First-principles data

orthorhombic HfSi2(021) grown on cubic LaZn(110) by r²SCAN+rVV10 => work of separation 2.59 J/m², minimum interfacial distance 2.44 Å, ΔΦ (HfSi2 relative to LaZn) 1.68 eV
pyroxene-type BiGaO3(100) grown on orthorhombic Ba2ZnSb2(010) by r²SCAN+rVV10 => work of separation 1.22 J/m², minimum interfacial distance 2.51 Å, interface dipole potential step ΔV 0.751 eV
P63mc ZnO(0001)B on P63/mmc WSe2(0001), fit 2 by r²SCAN+rVV10 => work of separation 0.609 J/m², minimum interfacial distance 2.76 Å
orthorhombic BaZnOS(010) grown on tetragonal CuGaS2(101) by r²SCAN+rVV10 => work of separation 0.725 J/m², minimum interfacial distance 2.25 Å, interface dipole potential step ΔV -0.749 eV
bcc Na(110) grown on Td-WTe2(001) by r²SCAN+rVV10 => work of separation 0.733 J/m², minimum interfacial distance 3.06 Å, ΔΦ (Na relative to WTe2) -1.79 eV
Cd(0001) in contact with YF3(111) by r²SCAN+rVV10 (remark: this method failed a lab check: a work of adhesion's change between two substrates) => work of separation 0.370 J/m², Wad (capped at 2γ_metal) 0.373 J/m², Young's contact angle 101 °
Pt(111) in contact with Nb2O5(110) by r²SCAN+rVV10 (remark: this method failed a lab check: a work of adhesion's change between two substrates) => work of separation 1.07 J/m², Wad (capped at 2γ_metal) 1.07 J/m², Young's contact angle 119 °
P-6m2 NbN(10-10) on Fm-3m MgS(100) by r²SCAN+rVV10 (remark: this method failed a lab check: work of separation) => work of separation 0.389 J/m²
MAX-phase Ti2AlN(0001) grown on tetragonal AgLaOS(001) by r²SCAN+rVV10 (remark: this method failed a lab check: work of separation) => work of separation 2.83 J/m²
rhombohedral NaHoS2(0001) grown on tetragonal CuInS2(101) by r²SCAN+rVV10 => work of separation 0.270 J/m², minimum interfacial distance 2.79 Å, interface dipole potential step ΔV -1.33 eV
rhombohedral LaAlO3(10-14) grown on cubic SrTiO3(110) by r²SCAN+rVV10 => work of separation 3.46 J/m², minimum interfacial distance 1.90 Å, interface dipole potential step ΔV 0.0289 eV
chalcopyrite MgGeAs2(110) grown on InSe(0001) [P6_3/mmc] by r²SCAN+rVV10 => work of separation 0.203 J/m², minimum interfacial distance 3.40 Å, interface dipole potential step ΔV 0.0142 eV